Computed values

* Al4PAs3 in R3m: DFT (PBEsol) average electron effective mass 0.32 m₀
* trigonal GeBi4Te7 in P-3m1, (0001) biaxial strain, ε_∥ = +3%, ε_⊥ = 0: vdW-DF-cx average electron effective mass 0.13 m₀; vs observed: GeBi4Te7 (P-3m1): electron mass = 0.27 m_e (298 K, conductivity mass, strongly degenerate n-type, plasma-edge reflectivity)
* tetragonal BaPt2Se3 in P41212, same cell size and shape as BaPt2S3: DFT (LDA) average electron effective mass 0.94 m₀
* tetragonal Ag3Cl2Br in I4/mmm: DFT (PBEsol) average electron effective mass 0.23 m₀
* trigonal Zn4Ta2O9 in P-3c1, -0.5% (0001) biaxial strain: DFT (r2SCAN) average electron effective mass 0.54 m₀
* tetragonal CdSnO2 in P4/nmm, at 0.5 GPa: DFT (LDA) average electron effective mass 0.46 m₀
* ScNbO4 in P21: DFT (r2SCAN) (remark: doubtful) average electron effective mass 2.69 m₀
* K2SbNbO6 in P4/mmm: DFT (PBEsol) average electron effective mass 0.23 m₀